Calculated properties

Q: What does r²SCAN give for rhombohedral Cd2TiSnO6 [No. 146] (+1.6% biaxial strain in the (0001) plane)?
A: The lattice constant a is 5.474 Å, the lattice constant c is 14.72 Å, the density is 6.359 g/cm³, the mean distance to the nearest neighbour is 2.042 Å, the shortest distance from O to its first shell of neighbours is 1.929 Å and the longest distance from O to its first shell of neighbours is 2.411 Å.